Simulation summary

Formula  System  Functional  Remark  Result
the third transition state in the aqueous cleavage of the Si-Si bond of Si(OSiH3)(SiH3)2-SiH3 (a cluster model of silicon under its native oxide) by F⁻  3 further explicit waters, etchant at 1 mol/L, associative path; at this point: 2 H transfers  B3LYP-D4/C-PCM  -  Si–Si distance to the leaving group 4.104 Å; absolute value of the imaginary frequency 1499 cm⁻¹
gas-phase dissociative ionization e⁻ + SeMe(SMe) → SeMe⁺ + SMe + 2 e⁻  -  ωB97M-V//ωB97X-D3(BJ)  not checked against measurements  0 K thermochemical threshold energy 11.18 eV
gaseous BCl3(NHMe2)  name: trichloro(dimethylamine)boron  r²SCAN-D4//ωB97X-D3(BJ)  not checked against measurements; the ion is at best metastable; a dipole-bound anion wouldn't show in this basis  adiabatic electron affinity (AEA) with the anion as a loose complex of fragments -0.27 eV
V_O defect in amorphous In-Ga oxide, In/Ga = 1/5  180-atom sample no. 2  HISS  a learned potential made the glass; not checked against measurements  migration energy for long-range transport measured from the global-minimum site, charge state +2 1.55 eV
amorphous Si<sub>3</sub>N<sub>4</sub> film surface with NH<sub>2</sub> and NH site densities of 4.3 and 4.3 nm⁻², respectively  reaction [C6H5S]* + MoCl5 → Cl* + [C6H5S]MoCl4 at a full inhibitor layer of benzenethiol (bound by PhSH + NH2* → C6H5S* + NH3; 3.4 per nm²), 1.16 nm² cell, gas at 10 Pa  transition-state theory on HSE06-D3(BJ)//r²SCAN+rVV10  not checked against measurements; from a constrained structure, not a true saddle; its edge-sharing tetrahedra may be unusually reactive; one patch of a glass that a learned potential made; the slab has a lower form; with estimated vibrations  log10 of the net turnover frequency in s⁻¹ at 250 °C, neglecting competing reactions -9.7; log10 of the net turnover frequency in s⁻¹ at 400 °C, neglecting competing reactions -8.0; log10 of the net turnover frequency in s⁻¹ at 550 °C, neglecting competing reactions -6.9
amorphous phase of In-Ga-Zn-O with 1:1:2 cation stoichiometry  O atom (of a hydroxyl; neighbours Zn at 2.14 Å (which has 5 O), In at 2.18 Å (6 O), In at 2.37 Å (6 O); H at 0.967 Å; 0.97 Å from the defect) at interstitial H (charge +1; as a hydroxyl; nearest metals Zn at 2.5 Å, Zn at 2.6 Å, In at 2.7 Å, In at 2.8 Å and Ga at 2.9 Å), 1 eV broadening, energy scale calibrated to ZnO's measured peak  r²SCAN with half a core hole  such values missed their lab check; a learned potential made the glass; includes a lasting rearrangement of the glass  leading-edge position of the O K-edge XAS at σ<sub>abs</sub> = 0.25 Mb 533.45 eV; O K-edge absorption centroid position in the 528–548 eV window 539.76 eV; oxygen K-edge absorption peak energy (1st of 3 peaks) 535.3 eV; O K-edge absorption peak energy (2nd of 3 peaks) 538.7 eV; oxygen K-edge NEXAFS peak position (3rd peak out of 3) 546.6 eV
O-deficient site (V_O) with added N close to the a-HfO<sub>2</sub>/a-In<sub>2</sub>O<sub>3</sub> interface  5.4 Å into the amorphous HfO2 from interface 1  HSE  one site in one model; a nearby site is lower; a lower state of another sort isn't counted; a lower structure may be missing; the defect moves or rebonds away from this site; an unsure charge correction; not checked against measurements  energy of reaction for passivation, atoms referenced to N<sub>2</sub> molecules, Fermi energy at midgap of a-In<sub>2</sub>O<sub>3</sub> (negative = exothermic) 0.64 eV; passivation reaction energy at the midgap Fermi level of amorphous In<sub>2</sub>O<sub>3</sub>, NH<sub>3</sub> consumed and 3/2 H<sub>2</sub> formed (negative if exothermic) 1.75 eV
gas-phase reaction OsO<sub>3</sub>F⁻ → OsO<sub>3</sub>⁻ + F  -  ωB97M-V//ωB97X-D3(BJ)  not checked against measurements  0 K dissociation energy 3.32 eV
CoCp2 adsorbed on bare Pt(111)  coverage 0.94 per nm², intact  r²SCAN+rVV10  the program warned about an electronic state; at best metastable, as a reacted form is lower in r2SCAN+rVV10  total Bader charge summed over the adsorbate atoms, net of nuclear charge 0.49 e; change in surface work function due to the adsorbate -2.27 eV; absolute net spin population of the adsorbate from Hirshfeld analysis 0.00 μB
Cd-for-In substitution in a freestanding monolayer of InSe  -  rev-vdW-DF2  not checked against measurements  formation energy when neutral (from hcp Cd and solid In) 0.89 eV
a-Ga<sub>2</sub>O<sub>3</sub>  Ga atom (bonded to 4 O; to 5 O without the defect; 2.12 Å from the defect) at an O vacancy (charge 0; the missing O was bonded to 4 Ga; nearest metals Ga at 1.4 Å, Ga at 2.0 Å, Ga at 2.1 Å, Ga at 2.2 Å and Ga at 3.4 Å)  LAK on r²SCAN geometries  such values missed their lab check; a learned potential made the glass  quadrupole interaction constant C_Q of the ⁷¹Ga nucleus -17.6 MHz
a-HfO<sub>2</sub>-coated a-InGaZn<sub>4</sub>O<sub>7</sub>  O atom (bonded to 3 Hf at 1.95 to 2.24 Å; 5.6 Å into the amorphous HfO2 from the interface) in a stack  PBEsol ΔSCF on HSE06 geometries  atoms' shifts narrowly missed their lab check; one small model of the interface; includes this model's interface dipole  O 1s binding energy shift relative to the average inside the amorphous InGaZn<sub>4</sub>O<sub>7</sub> -0.16 eV; initial-state component of the oxygen 1s chemical shift from the mean peak position inside the amorphous InGaZn<sub>4</sub>O<sub>7</sub> -0.57 eV; O 1s binding-energy shift due to final-state effects (reference: average line inside the amorphous InGaZn<sub>4</sub>O<sub>7</sub> film) 0.41 eV